* amorphous InGaZnO4, Ga atom (bonded to 4 O; 2.69 Å from the defect) at interstitial H (charge -1; as a hydroxyl; nearest metals Zn at 2.6 Å, Ga at 2.7 Å, In at 2.7 Å, Zn at 2.8 Å and Ga at 2.8 Å): HSE06 on r²SCAN geometries (remark: such values missed their lab check; a learned potential made the glass; metals trap two of the electrons, and in HSE06 such forms are almost never as stable as charge +1) ⁷¹Ga NMR quadrupolar coupling parameter C_Q -17.1 MHz